Simulation summary

| Formula | Symmetry | Case | Method | Remark | Result |
|---|---|---|---|---|---|
| interstitial Mo in amorphous TiSi2O6 | - | charge state 0, ground-state site in each structural model, averaged over models | r²SCAN | a learned potential made the glass; charge or spin leaves the guest in some cells; an electronic state is unsure | net Bader charge of Mo 1.53 e; total magnetisation 0.0 μB |
| interstitial Mo in amorphous La2O3 | - | net charge +1, mean of the cells | r²SCAN | a learned potential made the glass | Bader charge of Mo at the start of migration 0.98 e; N↑ − N↓ in the initial state of migration 3 μB; NN distance of Mo (initial state, IS, of the migration path) 2.10 angstrom; host strain energy at the start of the migration path 1.06 eV |
| IrO2 | P4_2/mnm | interstitial Mo (Mo_i) diffusion | r²SCAN | - | Bader charge on Mo at the saddle point 1.88 e; μ(Mo) at the transition state 0.84 μB; V_rel (saddle point) 15.8 Å3; minimum Mo-O distance at the transition state 1.99 angstrom; minimum Mo-Ir distance at the transition state 2.51 angstrom |
| OsAl | Pm-3m | vacancy-mediated migration of Mo, starting from an Mo_Os–V_Os pair, whose minimum-energy arrangement puts Mo on the Al sublattice | r²SCAN | - | molybdenum Bader net charge in the minimum-energy state 0.75 e; local magnetic moment on Mo in the most stable configuration 0 μB; ground-state relaxation volume 2.8 Å3; shortest Mo-Os distance in the lowest-energy state 2.53 angstrom; shortest Mo-Al distance in the lowest-energy state 2.71 angstrom |